Calculations on Ru on Ti's site in tetragonal SrTiO3 (space group I4/mcm) (charge 0, spin 1, about C1 symmetry, nucleus: Sr with 12 O at 2.65 to 2.87 Å, 3.39 Å from the atom with the most spin) with PBEsol on HSE06 geometries (remark: some of the distortion may be the host's own; the sign means little, as η is near 1) yield a nuclear quadrupole coupling constant of ⁸⁷Sr of 2.43 MHz.